First-principles data

Compound & Space group & Theory & States at Fermi level with spin-orbit coupling [per eV per atom] \\
\hline
Sr$_2$CaPt$_4$Ga$_3$ & #115 & r²SCAN & 0.50 \\